First-principles data

Calculations on SrLaSn6 in R-3m with r2SCAN meta-GGA yield a states at the Fermi level per eV per atom of its element (Sr 4d) of 0.29, a states at the Fermi level per eV per atom of its element (La 5d) of 0.53, a states at the Fermi level per eV per atom of its element (La 4f) of 0.20, a states at the Fermi level per eV per atom of its element (Sn 5s) of 0.079 and a states at the Fermi level per eV per atom of its element (Sn 5p) of 0.42.
Calculations on AlNi6W in P4/mmm with r2SCAN meta-GGA yield a bulk modulus of 231 GPa.
With r2SCAN meta-GGA, we obtain for Al3C3Cr4Hf2 in C2/c a magnetic moment of 0.0 μB per atom.
With r2SCAN meta-GGA, we obtain for AgLaSrZn in F-43m a plasma frequency of 4.09 eV, a rms Fermi velocity of 4.89 ×10⁵ m/s and a resistivity times mean free path of 15.5 ×10⁻¹⁶ Ω m².